Simulation summary

| crystal | space group | theory | bulk modulus K [GPa] |
|---|---|---|---|
| monoclinic TaS3 | - | r2SCAN+rVV10 | 48 |
| MnSiAs2O6 | P21/c | r2SCAN+U | 23 |
| orthorhombic ScHfW3C5 (scandium hafnium tungsten carbide) | Pmn21 | DFT (r2SCAN) | 315 |
| monoclinic Ca4EuO10B3 | Cm | DFT (r2SCAN) | 105 |
| monoclinic CsAg2I3 (cesium silver iodide) | P21 | DFT (r2SCAN) | 14 |
| Ta5HgBi2 | P4/mmm | DFT (r2SCAN) | 55 |
| Ba7MgIr8F48 | P-1 | DFT (r2SCAN) | 37 |
| tetragonal Ta5Se2 (tantalum selenide) | I4/mmm | r2SCAN+rVV10 | 90 |
| Ti2TaSn2C2 | P-3m1 | DFT (r2SCAN) | 134 |
| trigonal Zn5I2O12 | P312 | DFT (r2SCAN) | 154 |
| hexagonal CrAlB4 (chromium aluminum boride) | P6/mmm | DFT (r2SCAN) | 193 |
| trigonal Ni4GeO6 | P-3m1 | r2SCAN+U | 193 |
| Li7MgBi | P3m1 | r2SCAN+rVV10 | 22 |
| tetragonal Na7Be8MnSiO32As7 | I-4 | DFT (r2SCAN) | 71 |
| triclinic GaIn5TlO9F3 | P1 | r2SCAN+rVV10 | 160 |
| tetragonal CaNaHO | P4/nmm | r2SCAN+rVV10 | 58 |
| monoclinic MnCaSiO5 | C2/c | DFT (r2SCAN) | 149 |
| hexagonal LiSiB | P-6m2 | DFT (r2SCAN) | 115 |
| trigonal intermetallic Ti2Ni7 | P-31m | DFT (r2SCAN) | 213 |
| KLiCuTaS4 | Ama2 | DFT (r2SCAN) | 18 |
| CsMn2NbWSi8O24 | P2 | DFT (r2SCAN) | 49 |
| tetragonal Ba3B14 (barium boride) | P4/mmm | r2SCAN+rVV10 | 86 |
| triclinic Sn2Ge2O7 | P-1 | DFT (r2SCAN) | 84 |
| orthorhombic CsAg2VS4 (cesium silver vanadium sulfide) | Ama2 | r2SCAN+rVV10 | 20 |